At the r²SCAN level, a dilute Mn solute in ScHf6N (C2/c) shows a solution enthalpy ΔH_sol of manganese of 0.32 eV, a solution enthalpy ΔH_sol of Mn at the solid solubility limit of 0.61 eV and a Mn solute misfit volume ΔV of -6.8 Å3. At the r²SCAN level, a dilute Mn solute in Hf3BN2 (Immm) shows a solution enthalpy ΔH_sol of manganese of 2.56 eV, a solution enthalpy ΔH_sol of Mn at the solid solubility limit of 2.67 eV and a Mn solute misfit volume ΔV of -1.9 Å3. At the r²SCAN level, a dilute Mn dopant in Ir₂Si (#62) shows a solution enthalpy ΔH_sol of manganese of -0.67 eV, a solution enthalpy ΔH_sol of Mn at the solid solubility limit of 0.49 eV and a Mn solute misfit volume ΔV of 1.0 Å3. At the r²SCAN level, a dilute Mn dopant in Zr₃Si (#86) shows a solution enthalpy ΔH_sol of manganese of 0.44 eV, a solution enthalpy ΔH_sol of Mn at the solid solubility limit of 0.70 eV, a Mn solute misfit volume ΔV of 3.0 Å3 and a Mn–vacancy binding energy of 0.17 eV. According to r²SCAN, a dilute Mn dopant in IrCo₂ (#8) has a solution enthalpy ΔH_sol of manganese of -0.49 eV, a solution enthalpy ΔH_sol of Mn at the solid solubility limit of 0.66 eV and a Mn solute misfit volume ΔV of 1.7 Å3. At the r²SCAN level, a dilute Mn dopant in NiCoSi₄ (#166) shows a solution enthalpy ΔH_sol of manganese of -0.07 eV, a solution enthalpy ΔH_sol of Mn at the solid solubility limit of 0.66 eV and a Mn solute misfit volume ΔV of 4.5 Å3. At the r²SCAN level, a dilute Mn dopant in Ta₅HfC₆ (#12) shows a solution enthalpy ΔH_sol of manganese of 0.65 eV, a solution enthalpy ΔH_sol of Mn at the solid solubility limit of 0.77 eV and a Mn solute misfit volume ΔV of -2.8 Å3. At the r²SCAN level, a dilute Mn dopant in Ta₃B₂ (#127) shows a solution enthalpy ΔH_sol of manganese of 0.55 eV, a solution enthalpy ΔH_sol of Mn at the solid solubility limit of 0.64 eV and a Mn solute misfit volume ΔV of -7.0 Å3. According to PBEsol, a dilute Mn dopant in RhRu₅ (#8) has a solution enthalpy ΔH_sol of manganese of -0.01 eV, a solution enthalpy ΔH_sol of Mn at the solid solubility limit of 0.34 eV and a Mn solute misfit volume ΔV of -2.8 Å3. At the r²SCAN level, a dilute Mn dopant in Ti₈CN₂ (#12) shows a solution enthalpy ΔH_sol of manganese of 0.69 eV, a solution enthalpy ΔH_sol of Mn at the solid solubility limit of 0.94 eV and a Mn solute misfit volume ΔV of -4.1 Å3. At the r²SCAN level, a dilute Mn dopant in epsilon-SnAg₃ (#59) shows a solution enthalpy ΔH_sol of manganese of 0.08 eV, a solution enthalpy ΔH_sol of Mn at the solid solubility limit of 0.19 eV, a Mn solute misfit volume ΔV of -1.3 Å3 and a Mn–vacancy binding energy of 0.01 eV. According to r²SCAN, a dilute Mn dopant in dihafnium nitride (Hf₂N) (#136) has a solution enthalpy ΔH_sol of manganese of 1.85 eV, a solution enthalpy ΔH_sol of Mn at the solid solubility limit of 2.08 eV and a Mn solute misfit volume ΔV of -4.4 Å3.